cubic NaMgF3: theory against experiment

### Lattice constant a
| source | value | notes |
|---|---|---|
| GGA-PBEsol | 3.898 Å | calculated |
| GGA-PBE | 3.944 Å | calculated |
| r²SCAN | 3.887 Å | calculated |
| expt. | 3.96 Å | cubic perovskite, above 900 C |
| expt. | 3.955 Å | perovskite, high-temperature form, above 900 C |